First-principles data

PBEsol on HSE06 geometries run on α-quartz silica (space group P3_221, No. 154), Al_Si-N_O complex, charge +1, spin 1/2, about C1 symmetry, nucleus: Si with 4 O at 1.59 to 1.65 Å, 4.19 Å from the atom with the most spin finished: net spin on the atom (in its Voronoi cell) = 0.002 electrons
PBEsol on HSE06 geometries run on monoclinic hafnia (space group P2_1/c, No. 14), Ta_i, charge 0, spin 1/2, about C1 symmetry, nucleus: Hf with 7 O at 2.04 to 2.26 Å, 3.78 Å from the atom with the most spin finished: net spin on the atom (in its Voronoi cell) = 0.005 electrons
DD-PBE0 on HSE06 geometries run on silicon, Mo_Si, charge -1, spin 1/2, about D2d symmetry, nucleus: Si with 4 Si at 2.35 to 2.36 Å, 3.87 Å from the atom with the most spin, mean of 8 alike finished: net spin on the atom (in its Voronoi cell) = 0.004 electrons
PBEsol on HSE06 geometries run on 4H-SiC (space group P63mc), O on C's site next to interstitial F, 4H polytype, charge 0, spin 1/2, on the quasi-cubic site of C, about Cs symmetry, nucleus: Si with 4 C at 1.87 to 1.89 Å, 2.73 Å from the atom with the most spin, mean of 2 alike finished: net spin on the atom (in its Voronoi cell) = 0.049 electrons
PBEsol on HSE06 geometries run on zinc-blende SiGe (space group F-43m, No. 216), P_Si-V_Si complex, an ordered alloy, charge 0, spin 1/2, about C1 symmetry, nucleus: Si with 4 Ge at 2.40 to 2.41 Å, 2.41 Å from the atom with the most spin (remark: the ground state is unsure) finished: net spin on the atom (in its Voronoi cell) = 0.041 electrons
PBEsol on HSE06 geometries run on β-silicon nitride (space group P6_3/m, No. 176), C_Si, charge +1, spin 1/2, about Cs symmetry, nucleus: Si with 4 N at 1.73 to 1.75 Å, 3.35 Å from the atom with the most spin, mean of 2 alike finished: net spin on the atom (in its Voronoi cell) = 0.002 electrons
DD-PBE0 on HSE06 geometries run on sinoite (disilicon dinitride oxide), B_Si-H_i complex, charge -1, spin 1/2, about C1 symmetry, nucleus: Si with 1 O at 1.63 Å and 3 N at 1.72 to 1.73 Å, 2.84 Å from the atom with the most spin (remark: this charge is never the stable one) finished: net spin on the atom (in its Voronoi cell) = -0.001 electrons
r²SCAN on HSE06 geometries run on α-aluminum oxide (space group R-3c, No. 167), Fe_Al, charge 0, spin 5/2, about C3 symmetry, nucleus: Fe with 6 O at 1.92 to 2.07 Å, part of the defect and with the most spin finished: net spin on the atom (in its Voronoi cell) = 4.173 electrons
HSE06 run on gallium arsenide, V_As-H_i complex, charge +1, spin 1/2, about Cs symmetry, nucleus: Ga with 1 H at 1.60 Å and 3 As at 2.45 to 2.46 Å, 3.94 Å from the atom with the most spin (remark: this charge is never the stable one) finished: net spin on the atom (in its Voronoi cell) = 0.028 electrons, net s spin on the atom (in its PAW sphere) = 0.025 electrons, net p spin on the atom (in its PAW sphere) = 0.028 electrons, net d spin on the atom (in its PAW sphere) = 0.002 electrons
PBEsol on HSE06 geometries run on tetragonal SrTiO3 (space group I4/mcm), Cu on Ti's site, charge -2, spin 1/2, about C1 symmetry, nucleus: Ti with 6 O at 1.86 to 2.06 Å, 3.84 Å from the atom with the most spin, mean of 2 alike (remark: some of the distortion may be the host's own) finished: net spin on the atom (in its Voronoi cell) = 0.016 electrons